scalar-relativistic LDA gives an isolated system of one neutral rubidium atom and one neutral cesium atom (lowest electronic state found, relative to the separate atoms) (remark: not checked against measurements) an interaction energy (2.4 Å apart) of 2.763 eV, an interaction energy (2.6 Å apart) of 1.384 eV, an interaction energy (2.8 Å apart) of 0.628 eV, an interaction energy (3 Å apart) of 0.184 eV, an interaction energy (3.25 Å apart) of -0.160 eV and an interaction energy (3.5 Å apart) of -0.377 eV.
scalar-relativistic MP2 predicts that an isolated system of one neutral aluminum atom and one neutral niobium atom (lowest electronic state found, relative to the separate atoms) (remark: not checked against measurements) has an interaction energy (0.25 Å apart) of 6094.4 eV, an interaction energy (0.3 Å apart) of 3969.2 eV, an interaction energy (0.35 Å apart) of 2729.4 eV, an interaction energy (0.4 Å apart) of 1963.4 eV, an interaction energy (0.45 Å apart) of 1445.3 eV and an interaction energy (0.5 Å apart) of 1061.1 eV.
scalar-relativistic r²SCAN predicts that an isolated pair of neutral Na and Tc atoms (lowest electronic state found, relative to the separate atoms) (remark: not checked against measurements) has an interaction energy (0.5 Å apart) of 944.3 eV, an interaction energy (0.6 Å apart) of 517.8 eV and an interaction energy (0.7 Å apart) of 304.0 eV.
scalar-relativistic Hartree-Fock gives an isolated system of one neutral neon atom and one neutral vanadium atom (lowest electronic state found, relative to the separate atoms) (remark: not checked against measurements) an interaction energy (0.9 Å apart) of 72.53 eV, an interaction energy (1 Å apart) of 49.67 eV, an interaction energy (1.1 Å apart) of 32.89 eV, an interaction energy (1.2 Å apart) of 21.40 eV, an interaction energy (1.3 Å apart) of 13.87 eV and an interaction energy (1.4 Å apart) of 8.873 eV.
scalar-relativistic r²SCAN gives an isolated system of one neutral rubidium atom and one neutral platinum atom (lowest electronic state found, relative to the separate atoms) (remark: not checked against measurements; lacks spin-orbit coupling, which matters here) an interaction energy (1.1 Å apart) of 146.3 eV, an interaction energy (1.2 Å apart) of 91.88 eV, an interaction energy (1.3 Å apart) of 57.77 eV, an interaction energy (1.4 Å apart) of 35.98 eV, an interaction energy (1.5 Å apart) of 21.92 eV and an interaction energy (1.6 Å apart) of 12.86 eV.
scalar-relativistic PBE0 predicts that an isolated pair of neutral Ca and Ba atoms (lowest electronic state found, relative to the separate atoms) (remark: not checked against measurements) has an interaction energy (2.2 Å apart) of 3.683 eV, an interaction energy (2.4 Å apart) of 2.117 eV, an interaction energy (2.6 Å apart) of 1.280 eV, an interaction energy (2.8 Å apart) of 0.794 eV, an interaction energy (3 Å apart) of 0.522 eV and an interaction energy (3.25 Å apart) of 0.359 eV.
scalar-relativistic MP2 predicts that an isolated system of one neutral silicon atom and one neutral calcium atom (lowest electronic state found, relative to the separate atoms) (remark: not checked against measurements) has an interaction energy (0.15 Å apart) of 9940.2 eV, an interaction energy (0.2 Å apart) of 5702.0 eV, an interaction energy (0.25 Å apart) of 3598.1 eV, an interaction energy (0.3 Å apart) of 2464.4 eV, an interaction energy (0.35 Å apart) of 1756.2 eV and an interaction energy (0.4 Å apart) of 1239.9 eV.
scalar-relativistic PBE0 predicts that an isolated system of one neutral indium atom and one neutral hafnium atom (lowest electronic state found, relative to the separate atoms) (remark: not checked against measurements) has an interaction energy (0.4 Å apart) of 7870.2 eV, an interaction energy (0.45 Å apart) of 5421.0 eV, an interaction energy (0.5 Å apart) of 3829.5 eV, an interaction energy (0.6 Å apart) of 2065.9 eV, an interaction energy (0.7 Å apart) of 1181.0 eV and an interaction energy (0.8 Å apart) of 692.0 eV.
scalar-relativistic r²SCAN gives an isolated system of one neutral zinc atom and one neutral gold atom (lowest electronic state found, relative to the separate atoms) (remark: not checked against measurements) an interaction energy (1.4 Å apart) of 29.39 eV, an interaction energy (1.5 Å apart) of 17.94 eV, an interaction energy (1.6 Å apart) of 10.57 eV, an interaction energy (1.8 Å apart) of 2.824 eV, an interaction energy (2 Å apart) of -0.203 eV and an interaction energy (2.2 Å apart) of -1.211 eV.
scalar-relativistic r²SCAN gives an isolated system of one neutral magnesium atom and one neutral vanadium atom (lowest electronic state found, relative to the separate atoms) (remark: not checked against measurements; r2SCAN's free V atom has a configuration that isn't the lowest in CCSD(T)) an interaction energy (1.4 Å apart) of 12.79 eV, an interaction energy (1.5 Å apart) of 8.844 eV, an interaction energy (1.6 Å apart) of 6.179 eV, an interaction energy (1.8 Å apart) of 3.011 eV, an interaction energy (2 Å apart) of 1.385 eV and an interaction energy (2.2 Å apart) of 0.370 eV.
scalar-relativistic PBE0 gives an isolated system of one neutral bromine atom and one neutral bismuth atom (lowest electronic state found, relative to the separate atoms) (remark: not checked against measurements) an interaction energy (0.8 Å apart) of 671.2 eV, an interaction energy (0.9 Å apart) of 415.5 eV and an interaction energy (1 Å apart) of 262.8 eV.
scalar-relativistic MP2 gives an isolated system of one neutral silicon atom and one neutral nickel atom (lowest electronic state found, relative to the separate atoms) (remark: not checked against measurements; far from CCSD(T), as second order isn't enough) an interaction energy (1.3 Å apart) of 8.308 eV, an interaction energy (1.4 Å apart) of 2.675 eV, an interaction energy (1.5 Å apart) of -1.129 eV, an interaction energy (1.6 Å apart) of -3.671 eV and an interaction energy (1.8 Å apart) of -6.276 eV.
scalar-relativistic Hartree-Fock predicts that an isolated system of one neutral vanadium atom and one neutral tantalum atom (lowest electronic state found, relative to the separate atoms) (remark: not checked against measurements) has an interaction energy (0.7 Å apart) of 646.7 eV, an interaction energy (0.8 Å apart) of 369.9 eV and an interaction energy (0.9 Å apart) of 216.2 eV.
scalar-relativistic ωB97M-V predicts that an isolated pair of neutral Na and Cd atoms (lowest electronic state found, relative to the separate atoms) (remark: not checked against measurements) has an interaction energy (1.8 Å apart) of 4.646 eV, an interaction energy (2 Å apart) of 2.480 eV, an interaction energy (2.2 Å apart) of 1.292 eV, an interaction energy (2.4 Å apart) of 0.624 eV, an interaction energy (2.6 Å apart) of 0.254 eV and an interaction energy (2.8 Å apart) of 0.059 eV.
scalar-relativistic Hartree-Fock predicts that an isolated system of one neutral bromine atom and one neutral hafnium atom (lowest electronic state found, relative to the separate atoms) (remark: not checked against measurements) has an interaction energy (0.35 Å apart) of 8635.9 eV, an interaction energy (0.4 Å apart) of 5873.8 eV, an interaction energy (0.45 Å apart) of 4136.3 eV, an interaction energy (0.5 Å apart) of 2979.6 eV, an interaction energy (0.6 Å apart) of 1566.4 eV and an interaction energy (0.7 Å apart) of 869.2 eV.
scalar-relativistic ωB97M-V predicts that an isolated pair of neutral O and Ge atoms (lowest electronic state found, relative to the separate atoms) (remark: not checked against measurements) has an interaction energy (1 Å apart) of 30.98 eV, an interaction energy (1.1 Å apart) of 13.88 eV, an interaction energy (1.2 Å apart) of 3.786 eV, an interaction energy (1.3 Å apart) of -1.927 eV and an interaction energy (1.4 Å apart) of -4.952 eV.
scalar-relativistic MP2 gives an isolated system of one neutral palladium atom and one neutral silver atom (lowest electronic state found, relative to the separate atoms) (remark: not checked against measurements) an interaction energy (1.8 Å apart) of 5.885 eV and an interaction energy (2 Å apart) of 1.670 eV.
scalar-relativistic ωB97M-V predicts that an isolated pair of neutral Ta atoms (lowest electronic state found, relative to the separate atoms) (remark: not checked against measurements; lacks spin-orbit coupling, which matters here) has an interaction energy (1.8 Å apart) of 1.098 eV and an interaction energy (2 Å apart) of -1.575 eV.
scalar-relativistic MP2 gives an isolated system of one neutral zirconium atom and one neutral tantalum atom (lowest electronic state found, relative to the separate atoms) (remark: not checked against measurements; lacks spin-orbit coupling, which matters here; less sure, as one determinant describes the pair poorly; far from CCSD(T), as second order isn't enough) an interaction energy (2 Å apart) of -4.679 eV.
scalar-relativistic CCSD(T) predicts that an isolated system of one neutral boron atom and one neutral bromine atom (lowest electronic state found, relative to the separate atoms) (remark: not checked against measurements) has an interaction energy (1.5 Å apart) of -1.941 eV and an interaction energy (1.6 Å apart) of -3.314 eV.
scalar-relativistic r²SCAN gives an isolated system of one neutral palladium atom and one neutral rhenium atom (lowest electronic state found, relative to the separate atoms) (remark: not checked against measurements) an interaction energy (0.4 Å apart) of 7758.8 eV, an interaction energy (0.45 Å apart) of 5363.9 eV, an interaction energy (0.5 Å apart) of 3793.1 eV, an interaction energy (0.6 Å apart) of 2047.4 eV, an interaction energy (0.7 Å apart) of 1170.7 eV and an interaction energy (0.8 Å apart) of 680.7 eV.
scalar-relativistic LDA gives an isolated system of one neutral sodium atom and one neutral silicon atom (lowest electronic state found, relative to the separate atoms) (remark: not checked against measurements) an interaction energy (0.8 Å apart) of 92.92 eV, an interaction energy (0.9 Å apart) of 57.29 eV, an interaction energy (1 Å apart) of 36.93 eV, an interaction energy (1.1 Å apart) of 24.84 eV, an interaction energy (1.2 Å apart) of 17.31 eV and an interaction energy (1.3 Å apart) of 12.38 eV.
scalar-relativistic Hartree-Fock predicts that an isolated system of one neutral krypton atom and one neutral rubidium atom (lowest electronic state found, relative to the separate atoms) (remark: not checked against measurements) has an interaction energy (0.7 Å apart) of 680.9 eV, an interaction energy (0.8 Å apart) of 429.5 eV, an interaction energy (0.9 Å apart) of 287.0 eV, an interaction energy (1 Å apart) of 197.3 eV, an interaction energy (1.1 Å apart) of 138.1 eV and an interaction energy (1.2 Å apart) of 98.70 eV.
scalar-relativistic r²SCAN gives an isolated system of one neutral rhodium atom and one neutral tungsten atom (lowest electronic state found, relative to the separate atoms) (remark: not checked against measurements) an interaction energy (0.9 Å apart) of 381.0 eV and an interaction energy (1 Å apart) of 226.4 eV.
scalar-relativistic r²SCAN gives an isolated system of one neutral beryllium atom and one neutral titanium atom (lowest electronic state found, relative to the separate atoms) (remark: not checked against measurements) an interaction energy (0.07 Å apart) of 11168.7 eV, an interaction energy (0.1 Å apart) of 6603.8 eV, an interaction energy (0.125 Å apart) of 4652.7 eV, an interaction energy (0.15 Å apart) of 3450.0 eV, an interaction energy (0.2 Å apart) of 2071.7 eV and an interaction energy (0.25 Å apart) of 1321.5 eV.
scalar-relativistic r²SCAN gives an isolated system of one neutral helium atom and one neutral nitrogen atom (lowest electronic state found, relative to the separate atoms) (remark: not checked against measurements) an interaction energy (0.05 Å apart) of 3041.4 eV, an interaction energy (0.07 Å apart) of 1969.4 eV, an interaction energy (0.1 Å apart) of 1208.3 eV, an interaction energy (0.125 Å apart) of 873.9 eV, an interaction energy (0.15 Å apart) of 660.5 eV and an interaction energy (0.2 Å apart) of 406.6 eV.
scalar-relativistic MP2 predicts that an isolated pair of neutral Cl and Sn atoms (lowest electronic state found, relative to the separate atoms) (remark: not checked against measurements) has an interaction energy (0.4 Å apart) of 2861.2 eV, an interaction energy (0.45 Å apart) of 2074.2 eV, an interaction energy (0.6 Å apart) of 915.8 eV, an interaction energy (0.7 Å apart) of 544.2 eV, an interaction energy (0.8 Å apart) of 328.8 eV and an interaction energy (0.9 Å apart) of 207.2 eV.
scalar-relativistic PBE0 predicts that an isolated pair of neutral C and Ar atoms (lowest electronic state found, relative to the separate atoms) (remark: not checked against measurements) has an interaction energy (0.8 Å apart) of 74.05 eV, an interaction energy (0.9 Å apart) of 44.04 eV, an interaction energy (1 Å apart) of 26.27 eV, an interaction energy (1.1 Å apart) of 15.84 eV, an interaction energy (1.2 Å apart) of 9.709 eV and an interaction energy (1.3 Å apart) of 6.076 eV.
scalar-relativistic PBE0 predicts that an isolated pair of neutral Kr and La atoms (lowest electronic state found, relative to the separate atoms) (remark: not checked against measurements) has an interaction energy (1.4 Å apart) of 61.37 eV, an interaction energy (1.5 Å apart) of 43.45 eV, an interaction energy (1.6 Å apart) of 30.93 eV, an interaction energy (1.8 Å apart) of 15.63 eV, an interaction energy (2 Å apart) of 7.925 eV and an interaction energy (2.2 Å apart) of 4.008 eV.
scalar-relativistic MP2 gives an isolated system of one neutral bromine atom and one neutral ruthenium atom (lowest electronic state found, relative to the separate atoms) (remark: not checked against measurements) an interaction energy (1 Å apart) of 178.0 eV, an interaction energy (1.1 Å apart) of 110.4 eV, an interaction energy (1.2 Å apart) of 68.60 eV, an interaction energy (1.3 Å apart) of 42.19 eV, an interaction energy (1.4 Å apart) of 25.55 eV and an interaction energy (1.5 Å apart) of 15.00 eV.
scalar-relativistic MP2 gives an isolated system of one neutral chromium atom and one neutral palladium atom (lowest electronic state found, relative to the separate atoms) (remark: not checked against measurements) an interaction energy (0.3 Å apart) of 7273.2 eV, an interaction energy (0.35 Å apart) of 4881.2 eV, an interaction energy (0.4 Å apart) of 3406.2 eV, an interaction energy (0.45 Å apart) of 2443.9 eV, an interaction energy (0.5 Å apart) of 1800.8 eV and an interaction energy (0.6 Å apart) of 1002.0 eV.
scalar-relativistic PBE0 gives an isolated pair of neutral Ga and Os atoms (lowest electronic state found, relative to the separate atoms) (remark: not checked against measurements) an interaction energy (0.35 Å apart) of 8162.3 eV, an interaction energy (0.4 Å apart) of 5539.7 eV, an interaction energy (0.45 Å apart) of 3893.9 eV, an interaction energy (0.5 Å apart) of 2798.9 eV, an interaction energy (0.6 Å apart) of 1470.7 eV and an interaction energy (0.7 Å apart) of 802.3 eV.